Simulation summary

According to HSE06 hybrid DFT, tetragonal Fe-Ir-Mg compound FeIr4Mg3 (space group #123) has a bulk modulus of 180 GPa.

At the HSE06 hybrid DFT level, Sr5Bi2OTe (space group P4/mmm) shows a bulk modulus of 38 GPa.

At the PET-OMat-S (machine-learned potential) level, tetragonal Al4 Si1 Sn1 Te2 (space group #82) shows a bulk modulus of 46 GPa.

At the MACE-MPA-0 (machine-learned potential) level, TmZnIn (space group P63/mmc) shows a bulk modulus of 56 GPa.

According to MACE-MPA-0 (machine-learned potential), cubic K2ZrTaS6 (potassium zirconium tantalum sulfide) (space group #225) has a bulk modulus of 57 GPa.

At the MACE-MPA-0 (machine-learned potential) level, trigonal Sn3In2Se6 (tin indium selenide) (space group #162) shows a bulk modulus of 41 GPa.

According to MACE-MPA-0 (machine-learned potential), cubic Sr6Ga2O (strontium gallium oxide) (space group #225) has a bulk modulus of 22 GPa.

At the DFT-LDA level, tetragonal CoNi2Ge (cobalt nickel germanide) (space group #123) shows a bulk modulus of 243 GPa.

According to DFT-LDA, trigonal CaSn2S3 (calcium tin sulfide) (space group #164) has a bulk modulus of 66 GPa.

According to rVV10, monoclinic LuTaS4 (lutetium tantalum sulfide) (space group #10) has a bulk modulus of 39 GPa.

At the PET-MAD-S 1.6 (machine-learned potential) level, tetragonal As1 Cu1 Ga2 Se2 (space group #119) shows a bulk modulus of 63 GPa.

At the r2SCAN meta-GGA level, cubic CaLa2O4 (calcium lanthanum oxide) (space group #227) (fixed CaY2O4 cell) shows a bulk modulus of 184 GPa.

According to PET-OMat-S (machine-learned potential), orthorhombic Sc5Ga3N8 (scandium gallium nitride) (space group #65) has a bulk modulus of 190 GPa.

According to DFT (PBEsol), Hg3MgTe4 (space group R3m) has a bulk modulus of 40 GPa.

At the r2SCAN meta-GGA level, rhombohedral CaInI3 (calcium indium iodide) (space group #160) shows a bulk modulus of 14 GPa.

At the r2SCAN meta-GGA level, Ga2AlAs2Bi (space group P3m1) shows a bulk modulus of 60 GPa.